Computed values

perovskite PrRhO₃ by r2SCAN shifted to the HSE06 gap (remark: 4f levels left out) → computed absorption onset relative to the band gap 0.26 eV, direct-transition absorption onset at α = 10 × 10⁴ cm⁻¹ 2.75 eV, direct contribution to the absorption coefficient at 589 nm 0.00 per μm, limiting efficiency of a 0.5-micrometre-thick solar cell based on the direct absorption spectrum 12.5 %
Cs3PrAc2Te6 (C2/m) by r2SCAN+rVV10 shifted to the HSE06 gap (remark: 4f levels left out) → computed absorption onset relative to the band gap 0.43 eV, direct-transition absorption onset at α = 10 × 10⁴ cm⁻¹ 2.87 eV, direct contribution to the absorption coefficient at 589 nm 0.00 per μm, limiting efficiency of a 0.5-micrometre-thick solar cell based on the direct absorption spectrum 6.7 %